Calculated properties

According to G0W0@ωB97X-D3(BJ)//ωB97X-D3(BJ), gaseous CH3I (name: iodomethane) (remark: not checked against measurements) has a binding energy of occupied level 4 (counted from the highest, with levels of like energy grouped) of 20.4 eV and a binding energy of occupied level 5 (counted from the highest, with levels of like energy grouped) of 24.0 eV.

At the G0W0@ωB97X-D3(BJ)//ωB97X-D3(BJ) level, gaseous C2F2 (name: difluoroacetylene) (remark: not checked against measurements) shows a binding energy of occupied level 4 (counted from the highest, with levels of like energy grouped) of 20.8 eV, a binding energy of occupied level 5 (counted from the highest, with levels of like energy grouped) of 21.7 eV, a binding energy of occupied level 6 (counted from the highest, with levels of like energy grouped) of 25.9 eV and a binding energy of occupied level 7 (counted from the highest, with levels of like energy grouped) of 40.2 eV.